Simulation summary

| Compound | Symmetry | Functional | Calculated E_gap [eV] |
|---|---|---|---|
| C8H2N10O9 | Fdd2 | HSE06 | 3.84 |